First-principles data

r²SCAN+rVV10 predicts that a single Cu adatom on Al(111) with Sn in a quarter of its top layer (remark: the added element's arrangement is assumed) has a nearest-neighbor Al distance at the saddle point of the minimum-barrier hop of 2.33 Å, a saddle-point height over the outermost atom of the clean surface, lowest-energy hopping path of 1.08 Å and a size of the adatom's Hirshfeld spin moment at the activated state of the easiest hop of 0.00 μB.